Simulation summary

formula, symmetry, system, method, remark, result
SiI3OCH3 on Si-terminated ZrSi2(021) (cell axes c < a < b), -, -, r²SCAN+rVV10//rev-vdW-DF2, the same calculation in rev-vdW-DF2 missed its lab check on binding energies, harmonic free energy of adsorption at 10 Pa (200 °C) 0.60 eV; harmonic free energy of adsorption at 10 Pa (300 °C) 0.88 eV; harmonic free energy of adsorption at 10 Pa (400 °C) 1.16 eV
surface reaction Ta(CH3)3Cl2_ad → Ta(CH2)(CH3)2Cl2_ad + H_ad on Al-terminated Al3Ta(110) in the presence of 17.9 coadsorbed Ta per nm², -, 1.4 nm² surface supercell, r²SCAN+rVV10//rev-vdW-DF2, the same calculation in rev-vdW-DF2 missed its lab check on clean surfaces' barriers; it binds differently on the clean surface, "energy of the transition state less that on the clean surface, both relative to the gas -6.14 eV"
the reaction CHCHCHCCHCH* + O* → CHCHCCHCCH* + OH* on Rh(100), -, -, optB88-vdW//rev-vdW-DF2, not checked against measurements, reaction energy (each species adsorbed separately) -0.22 eV
amorphous In-Ga oxide (In:Ga = 3:1), -, "O atom (bonded to 3 In and 1 Ga at 1.97 to 2.20 Å), defect-free, quenched sample 5", HSE06 on r²SCAN geometries, such values missed their lab check; a learned potential made the glass, quadrupole coupling C_Q of ¹⁷O 1.58 MHz
reaction Ru(Me-amd)2(CO)2* → Ru(CH3NC(CH3)NCH2)(Me-amd)(CO)2* + H* on Ru(0001) precovered with 4.4 C2H5 per nm², -, "1.59 nm² cell, Me-amd: N,N'-dimethylacetamidinate", harmonic transition-state theory on optB88-vdW//rev-vdW-DF2, "the same calculation in rev-vdW-DF2 missed its lab check on clean surfaces' barriers; the layer rearranges into a higher form than its reference, and a lower one may exist; the search may have missed a lower arrangement of the layer; may be too fast, as any rise to the separated fragments isn't counted", "log10 of the forward rate constant in s⁻¹ (200 °C) 8.1; log10 of the forward rate constant in s⁻¹ (300 °C) 9.0; log10 of the forward rate constant in s⁻¹ (400 °C) 9.7; log10 of the reaction probability per collision from the gas (300 °C, if the layer doesn't block it) 0.0"
wurtzite AlN, P63mc, "interstitial N, net spin 0 μB at charge +3 and 1 μB at charge +2", HISS, such values missed their lab check, vertical emission energy if radiative (electron capture at charge +3) 4.29 eV; vertical photoionization energy (hole release from charge +3) 2.32 eV
second intermediate in the aqueous cleavage of the Si-O bond of SiF3-OGa(OH)2(H2O) (a cluster model of a silicate of Ga) by F⁻, -, "3 further explicit waters, etchant at 1 mol/L, associative path; at this point: adduct", ωB97M-V/SMD//B3LYP-D4, -, Si-O Wiberg bond order (bond to the leaving group) 0.62; intrinsic atomic orbital charge on the central Si 2.07 e; intrinsic atomic orbital charge on the leaving O -0.85 e
"4H-SiC(0001), with one OH on each top Si atom", -, "band of the Si-O stretch of OH bonded to Si (the higher in wavenumber of 2 such; one mode per cell) at the reacting site before the step O-H* + HfCl4 → O-HfCl3* + HCl, 1.0 nm² cell", rev-vdW-DF2, an idealized termination, mean length of the stretching bonds 1.670 Å
monoclinic hafnium dioxide, -, "hafnium vacancy defect adjacent to tungsten substituting for hafnium (Vac_{Hf}–W_{Hf}), total magnetic moment 0 μB for q = -2 and 1 μB for q = -3", hybrid DFT (HSE06), the host also self-traps holes; such energies were too low in their lab check, vertical emission energy if radiative (hole capture at charge -3) 2.97 eV; vertical photoionization energy (hole release from charge -2) 4.91 eV
"HfO2 (polar orthorhombic, No. 29) doped with Ca and Ta on 3.12% and 6.25% of the cation sites respectively", -, "zero external stress, random alloy modelled by one Hf29Ta2CaO64 SQS", DFT (r2SCAN), -, mean static permittivity (at fixed strain) 22.3; static permittivity along the long axis a (at fixed strain) 19.8; static permittivity along b (at fixed strain) 24.6; static permittivity along the polar axis c (at fixed strain) 22.4
Y adatom on Al(100), -, -, transition-state theory on RPBE with r²SCAN+rVV10's prefactor, "the same calculation in r2SCAN+rVV10 missed its lab check on barriers; the prefactor is assumed, and may be tenfold off", rate per path of exchange with a surface atom (25 °C) 1.1e+08 s⁻¹; rate per path of exchange with a surface atom (100 °C) 8.2e+08 s⁻¹; rate per path of exchange with a surface atom (250 °C) 8.2e+09 s⁻¹; rate per path of exchange with a surface atom (400 °C) 2.9e+10 s⁻¹
cubic diamond (carbon), -, "substitutional tungsten atom (W_{C}), total magnetic moment 0 μB for q = +2 and 1 μB for q = +1", hybrid DFT (HSE06), -, mass-weighted displacement ΔQ between the charge states (+2/+1) 7.16 amu^½ Å; largest displacement of an atom between the charge states (+2/+1) 0.50 Å
hydroxylated (101) face of α-cristobalite SiO2 with 4.9 OH nm⁻² present as single silanols, -, "band of the bend of OH bonded to Si (mixed with the Si-O stretch of OH bonded to Si; motion of the slab's own bonds; one mode per cell) at the reacting site before the step O-MoCl4* + H2S → O-MoCl3(SH)* + HCl (earlier: MoCl5 binds at O-H and loses Cl as HCl), 1.6 nm² supercell", rev-vdW-DF2, such values missed their lab check in r2SCAN+rVV10, harmonic wavenumber 967 cm-1
CHCHCHCHCHCH(a) → CHCHCHCHCCH(a) + H(a) on the W(110) facet, -, -, optB88-vdW//rev-vdW-DF2, the same calculation in rev-vdW-DF2 missed its lab check, activation barrier from the adsorbed reactant 0.17 eV
In2O3 in the amorphous state, -, "O atom (neighbours In at 2.07 Å (which has 4 O), In at 2.11 Å (5 O), In at 2.14 Å (5 O); 2.1 Å from the defect) at an O vacancy (charge +2; the missing O was bonded to 4 In; nearest metals In at 2.2 Å, In at 2.6 Å, In at 2.7 Å, In at 2.8 Å and In at 3.6 Å), spectrum broadened by 1 eV, photon energies calibrated using the experimental ZnO peak", r²SCAN with a full core hole, such values missed their lab check; a learned potential made the glass; includes a lasting rearrangement of the glass, onset of the O K-edge absorption (where the cross-section reaches 0.25 Mb) 531.50 eV; centroid of the O K-edge absorption (over 528 to 548 eV) 537.92 eV; peak energy of the O K-edge absorption (1st of 4 peaks) 533.2 eV; peak energy of the O K-edge absorption (2nd of 4 peaks) 536.8 eV; peak energy of the O K-edge absorption (3rd of 4 peaks) 538.9 eV; peak energy of the O K-edge absorption (4th of 4 peaks) 544.4 eV
otherwise uncovered (110) surface of GaSb, -, "reaction AsH2C(CH3)3(g) + CH3* → AsHC(CH3)3* + CH4(g) (exchange with a surface group; the molecule's H atom bonds to the surface group's C atom, and the rest of the molecule stays on the surface) at a surface Ga atom, Sb-H at a neighbouring site, 1.58 nm² periodic surface cell", rev-vdW-DF2//r²SCAN+rVV10, not checked against measurements, activation barrier (from the adsorbed state) 1.19 eV; transition-state energy (relative to the separated reactants) 0.37 eV; reverse barrier (from the adsorbed products) 1.43 eV
Ni2Si, Pnma, "randomly placed interstitial C atoms, 6.2 per 100 lattice sites, atoms at rest, averaged over directions", PBEsol + Kubo-Greenwood, not checked against measurements, residual resistivity 73.1 μΩ cm; residual resistivity per defect concentration 12 μΩ cm per % of sites
amorphous In-Zn oxide (In:Zn = 5:1), -, "O atom (neighbours In at 2.08 Å (which has 5 O), In at 2.14 Å (5 O), In at 2.17 Å (5 O); 3.99 Å from the defect) at interstitial H (charge -1; as H on metal; nearest metals In at 1.9 Å, In at 2.0 Å, Zn at 2.7 Å, In at 2.9 Å and In at 3.5 Å)", DFT (r2SCAN), such values missed their lab check; a learned potential made the glass; usually not the lowest form at this charge; includes a lasting rearrangement of the glass, quadrupole coupling C_Q of ¹⁷O 5.80 MHz; field-gradient asymmetry η 0.48
the reaction AlH2(Me-amd)* → AlH2* + Me-amd* on Al/Cu-terminated η2-CuAl(001) (axes b < c < a), -, "Me-amd: N,N'-dimethylacetamidinate", rev-vdW-DF2, -, Al-N distance in the transition state (breaking bond) 3.58 Å; magnitude of the transition state's imaginary frequency (rigid slab) 24 cm-1; net Bader charge on the adsorbate in the transition state -0.85 e; zero-point correction to the forward barrier -0.01 eV
beta-trisilicon tetranitride, P63/m, "nitrogen vacancy defect adjacent to carbon substituting for silicon (Vac_{N}–C_{Si}), N site with Si coordination number 3 and average bond distance 1.74 Å, supercell moment 1 μB for charge -2, 0 μB for charge -3, metastable atomic arrangement for charge -3", HISS + one-dimensional multiphonon theory with HSE06 coupling, "the same atoms are lower as another defect; the repulsion is overstated; such values missed their lab check badly, and real capture can be far faster", direct multiphonon capture cross-section at 300 K (electron capture at charge -2) 5.2e-21 cm²
orthorhombic germanium(II) selenide, -, "scandium substituting for germanium (Sc_{Ge}), using elemental reference phases for the atomic chemical potentials", hybrid DFT (HSE06), a hybrid suits this metal reservoir poorly; not checked against measurements, formation energy with Fermi level in mid gap -2.78 eV; most stable charge with Fermi level in mid gap 1 e; formation energy with Fermi level at valence band top (charge +1) -3.46 eV; formation energy with Fermi level at valence band top (charge 0) -2.23 eV; formation energy with Fermi level at valence band top (charge -1) -0.92 eV
polar orthorhombic (Pca21) HfO2 with Sr on 6.25% of the cation sites and Mo on 6.25% of the cation sites, -, "stress-free, one quasi-random Hf28Sr2Mo2O64 cell", DFT-PBEsol, not checked against measurements, mean optical permittivity 5.39
hexagonal dipalladium silicide, P-62m, "bismuth diffusion by exchange with a vacancy, substitutional on the Pd site, paired with a Pd vacancy, chemical potentials limited by the elemental phases or spontaneous vacancy formation, competing compounds neglected", DFT (r2SCAN), this method missed its lab check; diffusion in real samples may be far faster, activation energy of diffusion with equilibrium vacancies (Pd-rich) 2.36 eV; activation energy of diffusion with equilibrium vacancies (Si-rich) 1.33 eV
corundum (aluminium oxide), -, "magnesium substituting for aluminum adjacent to carbon substituting for aluminum (Mg_{Al}–C_{Al}), charge +1, spin 1/2, about C1 symmetry, nucleus: O with 4 Al at 1.87 to 2.02 Å, 2.49 Å from the atom with the most spin", DD-PBE0 on HSE06 geometries, -, isotropic ¹⁷O hyperfine coupling a -18.9 MHz; axial ¹⁷O hyperfine coupling b (A∥ = a + 2b) -16.2 MHz; quadrupole coupling eQVzz/h of ¹⁷O 1.12 MHz; net spin on the atom (in its Voronoi cell) 0.089 electrons